Meep, on r²SCAN+U with the gap of HSE06 run on K2Cu3Ge5O14 (space group No. 2) finished: wire grid polarizer contrast ratio at 193 nm = 8.4 dB, wire-grid polarizer transmittance at 193 nm = 58 %
Meep, on r²SCAN+rVV10 run on Pd3AgBi (space group No. 11), gap: HSE06, wavelength: 193, period: 100, width: 30, height: 150 finished: wire grid polarizer contrast ratio at 193 nm = 16.6 dB, wire-grid polarizer transmittance at 193 nm = 26 %
Meep, on r²SCAN run on Pr2Pd12As7 (space group P-3) finished: wire grid polarizer contrast ratio at 193 nm = 22.9 dB, wire-grid polarizer transmittance at 193 nm = 28 %
Meep, on r²SCAN+U with the gap of HSE06 run on Mg4Co3Al2Sn3O16 (space group Cm), gap: HSE06, wavelength: 193, period: 100, width: 30, height: 150 finished: wire grid polarizer contrast ratio at 193 nm = 9.7 dB, wire-grid polarizer transmittance at 193 nm = 56 %
Meep, on r²SCAN run on Sm3Rh4As4 (space group No. 71) finished: wire grid polarizer contrast ratio at 193 nm = 22.9 dB, wire-grid polarizer transmittance at 193 nm = 29 %
Meep, on r²SCAN with the gap of HSE06 run on CaVO2 (space group No. 166) finished: wire grid polarizer contrast ratio at 193 nm = 7.0 dB, wire-grid polarizer transmittance at 193 nm = 62 %
Meep, on r²SCAN with the gap of HSE06 run on MgSc2O4 (space group Cmce) finished: wire grid polarizer contrast ratio at 193 nm = 6.6 dB, wire-grid polarizer transmittance at 193 nm = 54 %
Meep, on r²SCAN+rVV10 run on Hf2SnSb3 (space group No. 11) finished: wire grid polarizer contrast ratio at 193 nm = 17.0 dB, wire-grid polarizer transmittance at 193 nm = 35 %
Meep, on r²SCAN run on TbBi (space group Pm-3m) finished: wire grid polarizer contrast ratio at 193 nm = 10.8 dB, wire-grid polarizer transmittance at 193 nm = 25 %
Meep, on PBEsol run on Sc4Ag3Zn (space group P4/mmm), gap: HSE06, wavelength: 193, period: 100, width: 30, height: 150 finished: wire grid polarizer contrast ratio at 193 nm = 21.1 dB, wire-grid polarizer transmittance at 193 nm = 33 %
Meep, on r²SCAN+U with the gap of HSE06 run on MgFeAl6Si2O12(BO3)2 (space group No. 26) finished: wire grid polarizer contrast ratio at 193 nm = 0.7 dB, wire-grid polarizer transmittance at 193 nm = 92 %
an index that was given by hand run on cubic boron arsenide (space group No. 216), gap: HSE06, wavelength: 193, period: 100, width: 30, height: 150 (remark: with an index that was given by hand) finished: wire grid polarizer contrast ratio at 193 nm = 27.4 dB, wire-grid polarizer transmittance at 193 nm = 48 %, real part of the film's complex refractive index at 193 nm = 2.78, 193 nm k value of the film = 3.96
Meep, on r²SCAN run on BaCd4Ge2 (space group Cmmm) finished: wire grid polarizer contrast ratio at 193 nm = 2.8 dB, wire-grid polarizer transmittance at 193 nm = 23 %
Meep, on r²SCAN run on Au2InGe (space group No. 59) finished: wire grid polarizer contrast ratio at 193 nm = 11.9 dB, wire-grid polarizer transmittance at 193 nm = 25 %
Meep, on r²SCAN with the gap of HSE06 run on pseudowollastonite-type barium germanate (space group No. 15) finished: wire grid polarizer contrast ratio at 193 nm = 3.9 dB, wire-grid polarizer transmittance at 193 nm = 76 %
Meep, on r²SCAN+rVV10 run on NaIn2Sn3 (space group No. 164) finished: wire grid polarizer contrast ratio at 193 nm = 2.3 dB, wire-grid polarizer transmittance at 193 nm = 28 %
Meep, on r²SCAN run on Y2ThNi (space group No. 62) finished: wire grid polarizer contrast ratio at 193 nm = 9.1 dB, wire-grid polarizer transmittance at 193 nm = 24 %
Meep, on r²SCAN run on Ho4PbC3 (space group No. 194) finished: wire grid polarizer contrast ratio at 193 nm = 18.5 dB, wire-grid polarizer transmittance at 193 nm = 28 %
Meep, on r²SCAN+rVV10 run on BiPtTe (space group P213) finished: wire grid polarizer contrast ratio at 193 nm = 16.0 dB, wire-grid polarizer transmittance at 193 nm = 28 %
Meep, on r²SCAN run on tetragonal magnesium manganite, gap: own, wavelength: 193, period: 100, width: 30, height: 150 finished: wire grid polarizer contrast ratio at 193 nm = 30.0 dB, wire-grid polarizer transmittance at 193 nm = 30 %
Meep, on r²SCAN with the gap of G0W0@r²SCAN run on GaTiTaO6 (space group No. 102), gap: G0W0, wavelength: 193, period: 100, width: 30, height: 150 finished: wire grid polarizer contrast ratio at 193 nm = 34.3 dB, wire-grid polarizer transmittance at 193 nm = 29 %
Meep, on r²SCAN with the gap of HSE06 run on aluminum molybdate (Al2Mo3O12) (space group No. 60) finished: wire grid polarizer contrast ratio at 193 nm = 51.7 dB, wire-grid polarizer transmittance at 193 nm = 27 %
Meep, on r²SCAN+U with the gap of HSE06 run on VO2(M1) (space group P21/c) finished: wire grid polarizer contrast ratio at 193 nm = 26.6 dB, wire-grid polarizer transmittance at 193 nm = 28 %
Meep, on r²SCAN+rVV10 run on IST (In3SbTe2) (space group No. 71) finished: wire grid polarizer contrast ratio at 193 nm = 14.1 dB, wire-grid polarizer transmittance at 193 nm = 27 %
Meep, on PBEsol run on La3Te2S (space group P-3m1), gap: HSE06, wavelength: 193, period: 100, width: 30, height: 150 finished: wire grid polarizer contrast ratio at 193 nm = 23.4 dB, wire-grid polarizer transmittance at 193 nm = 29 %
Meep, on r²SCAN+rVV10 run on GdZnSi3 (space group No. 107) finished: wire grid polarizer contrast ratio at 193 nm = 12.0 dB, wire-grid polarizer transmittance at 193 nm = 30 %
Meep, on r²SCAN with the gap of G0W0@r²SCAN run on Ba2HfTiO6 (space group No. 225), gap: G0W0, wavelength: 193, period: 100, width: 30, height: 150 finished: wire grid polarizer contrast ratio at 193 nm = 15.8 dB, wire-grid polarizer transmittance at 193 nm = 38 %
Meep, on r²SCAN run on Fe2CrAl (space group No. 216) finished: wire grid polarizer contrast ratio at 193 nm = 24.7 dB, wire-grid polarizer transmittance at 193 nm = 29 %
Meep, on r²SCAN+U with the gap of HSE06 run on Mg2V3O8 (space group No. 12) finished: wire grid polarizer contrast ratio at 193 nm = 26.1 dB, wire-grid polarizer transmittance at 193 nm = 33 %
Meep, on r²SCAN with the gap of HSE06 run on ordered Ge0.5Si0.5O2 (space group No. 152) finished: wire grid polarizer contrast ratio at 193 nm = 0.0 dB, wire-grid polarizer transmittance at 193 nm = 97 %
Meep, on r²SCAN+rVV10 with the gap of HSE06 run on Ba3AlSb3 (space group Cmce) finished: wire grid polarizer contrast ratio at 193 nm = 12.9 dB, wire-grid polarizer transmittance at 193 nm = 27 %
Meep, on r²SCAN run on Tm10Pb4C3 (space group No. 139) finished: wire grid polarizer contrast ratio at 193 nm = 11.4 dB, wire-grid polarizer transmittance at 193 nm = 27 %